First-principles data

Ta2C in P-3m1, Li on Ta's site, rich limits set by the pure elements or spontaneous vacancies, ignoring other compounds
functional: optB86b-vdW on r2SCAN geometries
remark: not checked against measurements
solution energy of Li under Ta-rich conditions, relative to bulk Li: 2.98 eV
solution energy of Li under C-rich conditions, relative to bulk Li: 1.98 eV

amorphous SiOₓ with x = 1.75 (modelled as Si40O70), one NH3 molecule, at one cell's lowest site, centred 2.44 Å from the nearest atom of the undisturbed glass, closest contact N to Si 2.13 Å
functional: rev-vdW-DF2 on r2SCAN+rVV10 geometries
remark: not checked against measurements; the glass is a bond-switching model
E_sol (vs. free gas, < 0 if bound): -0.67 eV

Ti2AlC in #194, niobium interstitial (Nb_i)
functional: RPBE on r2SCAN geometries
remark: not checked against measurements; it pushes an atom of Ti off its site
solution energy of Nb relative to bulk Nb: 2.14 eV

NbC in Fm-3m, Pt on C's site
functional: DFT (r2SCAN)
remark: not checked against measurements
heat of solution of platinum (references: bulk Pt, diamond-phase carbon): 3.21 eV

MoP in #187, tin-for-phosphorus substitution (Sn_P)
functional: RPBE on r2SCAN geometries
remark: not checked against measurements
Sn impurity formation energy, referenced to bulk Sn and bulk P: 3.04 eV

TaN in #189, bromine interstitial (Br_i), most stable site, Br takes a site of N and pushes that atom out, Br next to 5 Ta and 4 N, host N displaced off the lattice sites, Br taken from HBr with release of H2
functional: RPBE on rescaled r2SCAN geometries
remark: not checked against measurements; the small cell strains the interstitial, raising its energy
heat of solution without zero-point correction: 9.53 eV
dissolution energy with r2SCAN zero-point correction: 9.56 eV

amorphous SiO2 containing one OH for every six silicon atoms (simulated as Si36O75H6), one NO molecule, at one cell's lowest site, centred 3.14 Å from the nearest atom of the undisturbed glass, closest contact N to O 2.90 Å
functional: rev-vdW-DF2 on r2SCAN+rVV10 geometries
remark: not checked against measurements; the glass is a bond-switching model; the search can miss sites where the gas takes an electron or reacts
E_sol (vs. free gas, < 0 if bound): -0.31 eV

Mo2C in Pbcn, Mn on Mo's site, rich limits set by the pure elements or spontaneous vacancies, ignoring other compounds
functional: optB86b-vdW on r2SCAN geometries
remark: not checked against measurements
solution energy of Mn under Mo-rich conditions, relative to bulk Mn: 0.51 eV
solution energy of Mn under C-rich conditions, relative to bulk Mn: 0.23 eV

an extra Ru atom in amorphous GeO2, charge -1, Fermi level at mid-gap, mean over cells' lowest sites
functional: HSE06 on r2SCAN geometries
remark: not checked against measurements; a learned potential made the glass
E_sol vs. isolated Ru atom: -1.42 eV

Ir atom inserted into amorphous Sc2O3, charge +2, Fermi level at mid-gap, mean over cells' lowest sites
functional: r2SCAN+rVV10 on r2SCAN geometries
remark: not checked against measurements; a learned potential made the glass
solution energy referenced to bulk Ir: 3.03 eV
E_sol vs. isolated Ir atom: -4.55 eV

TiSi2 in #63, bound P–vacancy pair, with the vacancy on the Si site,, the lowest of the inequivalent Si sites, P next to 2 Si and 6 Ti, including the vacancy's formation, P taken from PH3 with release of H2, removed Si referred to the pure element
functional: r2SCAN+rVV10 on rescaled r2SCAN geometries
remark: not checked against measurements
heat of solution without zero-point correction: -0.22 eV
dissolution energy with r2SCAN zero-point correction: -0.41 eV

amorphous HfAl2O5, one Ar atom, at one cell's lowest site, centred 0.64 Å from the nearest atom of the undisturbed glass, closest contact Ar to Al 2.63 Å
functional: r2SCAN+rVV10
remark: not checked against measurements; a learned potential made the glass; bonds of the glass change
E_sol (vs. free gas, < 0 if bound): 1.15 eV
ZPE term in the dissolution energy: 0.03 eV